First-principles data

| Compound | Symmetry | Case | Theory | Remark | Result |
|---|---|---|---|---|---|
| two-atom system of uncharged Lu and W in free space | - | lowest electronic state found, relative to the separate atoms | scalar-relativistic LDA | not checked against measurements; lacks spin-orbit coupling, which matters here | interaction energy at a separation of 1.8 Å 0.876 eV; interaction energy at a separation of 2 Å -2.118 eV; interaction energy at a separation of 2.2 Å -2.936 eV |
| Al_ads on the Al/Au-terminated (10-1) surface of AuAl (P21/m) | - | ideal cut, lowest-energy termination, cell with β = 92° | RPBE + transition-state theory with r²SCAN vibrations | the same calculation in r2SCAN missed its lab check on pure metals' adatoms; a lower path may exist; may depend on the cell's size; this ideal face wouldn't be stable in equilibrium | decimal logarithm of the defect diffusivity in cm²/s for surface migration across [010] at 300 °C -8.9 |
| wurtzite ZnO with 66.7% Mg on the cation sublattice | - | (0001) film at +1% biaxial strain, one quasi-random Mg32Zn16O48 cell | r²SCAN+rVV10 | - | V per cation 23.58 Å³; c/a 1.529; average internal parameter u 0.3947; σ_∥ (mean in-plane stress, tensile positive) 1.7 GPa |
| the Σ9 (111)/(-1-15)[1-10] asymmetric tilt grain boundary in bcc Nb | - | - | RPBE | not checked against measurements; may depend on the cell's size | interfacial work of separation 3.20 J m-2 |
| rocksalt-structured SrO/BaO superlattice with (111) interfaces | - | 1 and 1 cation planes in turn, stress-free, space group R-3m, pseudocubic axes a ≤ b ≤ c | DFT (PBEsol) | the same calculation in PBEsol on the r2SCAN+rVV10 structure missed its lab check | clamped-ion permittivity ε_∞,a 4.12; ε_∞ along b 4.12; clamped-ion dielectric constant in the c direction 4.12 |
| N_O in amorphous In-Ga oxide (In:Ga = 1:5) | - | at an O site originally bonded to Ga at 1.84 Å, Ga at 1.90 Å, Ga at 1.98 Å, Fermi level at the conduction band minimum, against ½N2 and ½O2 | DD-PBE0 | a learned potential made the glass; not checked against measurements, and a related check on crystals missed; one site in one model | formation energy of the defect in the +1 charge state 5.96 eV |
| clean tungsten (110) surface | - | reaction HfCp(NMe2)3 → C11H22HfN3* + H* (by C-H scission; HfCp(NMe2)3 = (cyclopentadienyl)tris(dimethylamido)hafnium) at a full inhibitor layer of butanal (bound by butanal → C4H7O* + ½ H2; 4.0 per nm²), 1.48 nm² cell, gas at 10 Pa | transition-state theory on optB88-vdW//r²SCAN+rVV10 | not checked against measurements; with estimated vibrations | Arrhenius activation energy for reaction from the adsorbed state (250 °C) 1.86 eV; log10(k/s⁻¹) from the adsorbed state at 250 °C -9.8; log10 of the fraction of impinging molecules that react at 250 °C -21.8 |
| β-Si3N4(0001) with surface densities of 6.0 nm⁻² for NH2 and 6.0 nm⁻² for NH | - | band of the antisymmetric C-H stretch of CH2 bonded to two C (mixed with the antisymmetric C-H stretch of CH2 bonded to C and Si; antisymmetric C-H stretch of CH3 bonded to C; one mode per cell) at the reacting site after the step N-H* + Si(nPr)Cl3 → N-Si(nPr)Cl2* + HCl, 1.5 nm² cell | DFT (PBEsol) | not checked against measurements; the product may have lower forms | IR band intensity per simulation cell (electric field along the surface normal) 1.0 km/mol |
| Si in place of Hf at the 180° domain wall on (100) in polar orthorhombic (Pca21) Hf0.5Zr0.5O2 | - | with the tetragonal pattern reversed and the polar layers in register, cations ordered in planes that alternate along c, charge 0, defect at (0, 0, 0) of the non-polar parent's cell, one defect per 51 Å² of wall | r²SCAN+rVV10 | - | min. Si bond length (most stable DW site) 1.64 Å; Bader charge of Si at its most stable site at the domain wall 3.27 e; shortest silicon bond in the energetically preferred domain 1.67 Å; Q_B(Si), lower-energy domain 3.30 e |
| aluminum impurity at the CSL Σ9 (114)[1-10] symmetric tilt boundary in fcc iridium | - | one solute atom per 1.25 nm² | DFT (PBEsol) | the same calculation in r2SCAN missed its lab check | energy change on moving the solute from a substitutional site in bulk Ir to the most stable segregation site -0.42 eV |
| HfO2 on In-terminated InP(001) | - | O atom (bonded to 1 Hf at 2.02 Å and 2 In at 2.08 to 2.19 Å; 0.3 Å into the amorphous HfO2 from the interface) in a stack | r²SCAN ΔSCF on HSE06 geometries | atoms' shifts narrowly missed their lab check; one small model of the interface | ΔBE(O 1s) vs. the amorphous HfO2 interior mean 0.05 eV |
| the reaction Ti(N(CH3)2)* + H* → Ti* + HN(CH3)2* on Al-terminated Al3Ti(110) | - | - | r²SCAN+rVV10//rev-vdW-DF2 | the same calculation in rev-vdW-DF2 missed its lab check; the program warned about an electronic state; may include the slab's own magnetism; a lower minimum lies just before the saddle | activation energy relative to the separately adsorbed reactants 1.54 eV |
| reaction AlCpI* → Al(Cp)* + I* on Al-terminated γ-TiAl(110) | - | - | RPBE//rev-vdW-DF2 | - | forward barrier E_a,fwd, referenced to the adsorbed reactant 0.08 eV |
| cubic tantalum metal (Ta) | Im-3m | suspended (111)-oriented film, 1.15 nm in thickness,, 12 atomic layers | RPBE on rescaled r²SCAN geometries | functionals differ widely on its moments | density of states at the Fermi level 1.35 states/(eV atom) |
| polar o-Hf0.5Zr0.5O2 with 6.25% of the cations replaced by Ca and 3.12% of the O sites left vacant as compensation | - | (001) film at -2% biaxial strain, one quasi-random Hf15Zr15Ca2O62 cell, single domain, axis 1 the long one and 3 along the polarization as counted from fluorite | DFT-LDA | not checked against measurements | e33 piezoelectric coefficient -0.72 C m⁻²; e31 piezoelectric coefficient 1.24 C m⁻²; e32 piezoelectric coefficient -1.99 C m⁻²; e15 piezoelectric coefficient 0.34 C m⁻²; e24 piezoelectric coefficient 0.90 C m⁻² |
| gaseous Cr(OH)2⁻ | - | sextet, anion of: dihydroxochromium | ωB97M-V//ωB97X-D3(BJ) | - | quartet-state electronic energy with respect to the sextet state 0.15 eV |
| a-InGaZnO4 (low density, 5.53 g/cc) | - | Ga atom (bonded to 5 O; 3.40 Å from the defect) at interstitial H (charge -1; as a hydroxyl; nearest metals Ga at 2.4 Å, Zn at 2.5 Å, Zn at 2.5 Å, Zn at 2.9 Å and Ga at 3.1 Å) | LAK on r²SCAN geometries | such values missed their lab check; a learned potential made the glass; it may ionize in a larger cell; metals trap two of the electrons, and in HSE06 such forms are almost never as stable as charge +1; includes a lasting rearrangement of the glass; the sign means little, as η is near 1 | ⁷¹Ga quadrupole coupling constant (C_Q) -14.4 MHz |
| reaction SiF3(g) → SiF2(g) + F(g) | - | - | PBE0-D3(BJ)//ωB97X-D3(BJ) | not checked against measurements | BDE at 0 K 4.51 eV |
| Zr2CuGe4 | Cmcm | r2SCAN structure, axes c < a < b | r²SCAN + Boltzmann transport with a constant mean free path | this method missed its lab check; so anisotropic that a polycrystal's value can lie far from the mean | 295 K ordinary Hall coeff. (low field, B along a, − for electrons, + for holes) 12.1 ×10⁻¹⁰ m³/C; ordinary Hall effect (OHE) coefficient in a weak b-axis magnetic field at 295 K (negative for electrons) 2.66 ×10⁻¹⁰ m³/C; initial slope dρ_H/dB of the ordinary Hall resistivity at 295 K for B ∥ c (negative if electron-like) 12.6 ×10⁻¹⁰ m³/C; directionally averaged low-field Hall coefficient R_0 at T = 295 K 9.11 ×10⁻¹⁰ m³/C |
| clean Si(001)-2×1 | - | reaction Ga (adatom) + Si (top layer) → Ga (top layer) + Si (adatom) (incorporation of an adatom), 2.36 nm² cell | rev-vdW-DF2//r²SCAN+rVV10 | not checked against measurements | incorporation energy (negative if favorable) 0.25 eV |
| cubic aluminium phosphide | - | substitutional Zn impurity at the Al site, charge -1, no free-carrier scattering, 1e20 defects/cm³ | HSE06 (partly with r²SCAN force constants) + T-matrix and Boltzmann transport | the same calculation in r2SCAN missed its lab check on dopants that give free carriers; the defect's scattering is probably a little low | lattice thermal conductivity (T = 300 K, boundary mean free path Λ_b = 20 nm) 11.0 W m-1 K-1; lattice thermal conductivity (T = 300 K, boundary mean free path Λ_b = 100 nm) 22.3 W m-1 K-1; lattice thermal conductivity (T = 300 K, boundary mean free path Λ_b = 1000 nm) 38.0 W m-1 K-1 |
| cubic SiGe | F-43m | Si primary knock-on atom (PKA), bonded to 4 Ge, 144-atom cell at 0 K, kicked along [-1 1 0.2], 43° from pointing at a bonded neighbour, on a line that passes 0.5 Å from the Si atom 3.9 Å ahead | r²SCAN molecular dynamics | not checked against measurements; from the kinematics of one head-on collision with a free atom | lowest H ion impact energy that can deliver the threshold recoil for any residual damage 85.2 eV; lowest He ion impact energy that can deliver the threshold recoil for any residual damage 26.1 eV; lowest B ion impact energy that can deliver the threshold recoil for any residual damage 14.2 eV; lowest F ion impact energy that can deliver the threshold recoil for any residual damage 11.8 eV; lowest Ar ion impact energy that can deliver the threshold recoil for any residual damage 11.8 eV; lowest As ion impact energy that can deliver the threshold recoil for any residual damage 14.4 eV |
| 3C-carborundum | - | substitutional Mn impurity at the C site, charge +1, 2 unpaired electrons, Mn relaxed off the site, like an interstitial beside a vacancy, no free-carrier scattering, 1e20 defects/cm³ | HSE06 (partly with r²SCAN force constants) + T-matrix and Boltzmann transport | the same calculation in r2SCAN missed its lab check on dopants that give free carriers; leaves out scattering by the defect's spin or reorientation; may not be converged in the phonon mesh; from a small supercell, whose images affect the defect strongly | LTC at room temperature with the defect modelled solely by its mass difference ΔM 289 W m-1 K-1 |
| amorphous In-Ga-Zn-O (In:Ga:Zn = 1:1:4) | - | H atom (neighbours Zn at 1.64 Å (which has 3 O), Zn at 1.78 Å (4 O); nearest O at 2.49 and 2.57 Å) at interstitial H (charge -1; as H on metal; nearest metals Zn at 1.6 Å, Zn at 1.8 Å, In at 2.9 Å, Zn at 3.0 Å and In at 3.3 Å) | HSE06 on r²SCAN geometries | such values missed their lab check, which had only other elements; a learned potential made the glass; usually not the lowest form at this charge | electric quadrupole coupling constant C_Q of the ²H nucleus 0.063 MHz; asymmetry parameter of the nuclear quadrupole interaction 0.40 |
| gas-phase dissociative ionization e⁻ + BMe2(OH2) → BMe(OH2) + CH3⁺ + 2 e⁻ | - | - | PBE0-D3(BJ)//ωB97X-D3(BJ) | not checked against measurements; a ligand is only loosely held, with no true bond | thermochemical threshold at 0 K 13.44 eV |
| rutile TiO2 with 1 Mg for Ti and 2 Sb for Ti in 8 formula units | - | lowest arrangement found, stress-free, space group Imm2 | DD-PBE0 on r²SCAN+rVV10 geometries | not checked against measurements | calculated energy gap 3.63 eV |
| the reaction CHNC* + O* → CNC* + OH* on Co(0001) | - | - | harmonic transition-state theory on optB88-vdW//rev-vdW-DF2 | the same calculation in rev-vdW-DF2 missed its lab check on barriers | common logarithm of the rate constant of the forward reaction in s⁻¹ per site, at 200 °C and unit coverages 0.3; common logarithm of the rate constant of the forward reaction in s⁻¹ per site, at 300 °C and unit coverages 2.5; common logarithm of the rate constant of the forward reaction in s⁻¹ per site, at 400 °C and unit coverages 4.1; base-10 logarithm of the per-site reverse rate constant in s⁻¹ at 300 °C and unit coverages 5.8 |
| amorphous In-Ga-Zn-O (In:Ga:Zn = 4:2:3) | - | In atom (bonded to 5 O; 3.97 Å from the defect) at an O vacancy holding one H (charge -1; as H on metal; the missing O was bonded to 3 In; nearest metals In at 1.7 Å, In at 2.1 Å, In at 2.3 Å, Ga at 3.0 Å and Zn at 3.1 Å) | r2SCAN meta-GGA | not checked against measurements; a learned potential made the glass; it may ionize in a larger cell; metals trap two of the electrons, and in HSE06 such forms are almost never as stable as charge +1; without the cell's charged background, about 0.2 eV higher per unit of positive charge; with the core hole its sign may differ | In 1s binding energy shift in the initial-state approximation, relative to the In mean in the pristine film 0.02 eV; change in the atom's initial-state In 1s binding energy on introducing the defect -0.30 eV |
| the gas-phase dissociative ionization e⁻ + RhCl(CO)3 → Rh(CO)3 + Cl⁺ + 2 e⁻ | - | - | PBE0-D3(BJ)//ωB97X-D3(BJ) | not checked against measurements | thermochemical threshold at 0 K 16.58 eV |
| Si(110) with H termination away from the reaction site | - | reaction SiCl4(g) → SiCl3* + Cl* (dissociative adsorption) at two top atoms that surface each other across a trough (bare Si and bare Si), 1.25 nm² cell | transition-state theory on r²SCAN+rVV10 | this method missed its lab check on barriers | log₁₀ of the rate of crossing the barrier from the gas, per free site, in s⁻¹, at p = 1 Torr and T = 400 °C -1.3; log₁₀ of the rate of crossing the barrier from the gas, per free site, in s⁻¹, at p = 1 Torr and T = 600 °C -0.4; log₁₀ of the rate of crossing the barrier from the gas, per free site, in s⁻¹, at p = 1 Torr and T = 800 °C 0.1; log₁₀ of the rate of crossing the barrier from the gas, per free site, in s⁻¹, at p = 1 Torr and T = 1000 °C 0.5; log10 of the surface reaction rate constant in s⁻¹, starting from the adsorbed state, at 400 °C 7.4; log10 of the surface reaction rate constant in s⁻¹, starting from the adsorbed state, at 600 °C 8.6 |
| wet-chemical oxidation by aqueous H2O2 of the Si-Si bond of SiHF-Si on a Si(100)-like edge of a 10-atom Si cage cluster passivated with H | - | 3 further explicit waters, etchant at 1 mol/L, multistep oxidation | ωB97M-V/SMD//B3LYP-D4 | this method missed its lab check | ΔG‡ at 25 °C (maximum rise in G from the reactants or any prior minimum) 87.9 kJ mol⁻¹; log10 of the Eyring rate constant per bond (s⁻¹) at 25 °C and 1 M etchant -2.6; dilute-limit log k at 25 °C (k = second-order Eyring rate constant per bond in M⁻¹ s⁻¹) -2.6 |
| hexagonal tantalum mononitride (TaN) | P-6m2 | WC-type structure, under a constant hydrostatic tension of 2 GPa, in tension along [0001], other stresses relaxed, stress and strain counted from the hydrostatic state | r2SCAN meta-GGA | past the first instability in r2SCAN | true stress at 32.5% elongation 118.2 GPa; true stress at 35% elongation 116.8 GPa; true stress at 37.5% elongation 113.9 GPa |